Calculated properties

[PET-MAD-S 1.6 (machine-learned potential)] Mg2CdZnTe4 (Pmm2, no. 25): E_form = -0.8 eV/atom
[r2SCAN] Hf3RuCN3 (Pm-3m): lowest Γ-point phonon frequency excluding acoustic modes (imaginary reported as negative) = -102.9 cm^-1
[r2SCAN] SrLa2O4 (Fd-3m, no. 227): calculated energy gap = 4.3 eV
[MS-PBEl] Cs2YScS4 (P-3m1, no. 164): cell volume per atom = 28 Å³/atom
[HSE06] CaMgTi2O6 (R3, no. 146) (remark: doubtful): hole conductivity effective mass (directional harmonic mean) = 2.035 m0
[LDA] Sr6AuN (C2/m, no. 12): E_form = -0.5 eV/atom
[PBEsol on HSE06 bands + spin-orbit coupling] B3P2Sb (P3m1, no. 156), biaxial ε∥ = -1.5%, (0001) plane: directionally averaged electron mobility at 300 K = 617.5 cm²/(V s), electron mobility at 300 K averaged over directions in the strained plane = 566.9 cm²/(V s), out-of-plane component of the electron mobility μn under in-plane strain (300 K) = 718.5 cm²/(V s), hole mobility at 300 K averaged over x, y and z = 1662 cm²/(V s), mean μp within the strained plane at T = 300 K = 2235 cm²/(V s), μh,⊥ (⊥ to strained plane, T = 300 K) = 514.5 cm²/(V s)
[HISS] Cs2MgH4 (I4/mmm, no. 139), biaxial ε∥ = +1.2%, (100) plane: calculated lowest direct band-gap energy E_dir = 4.644 eV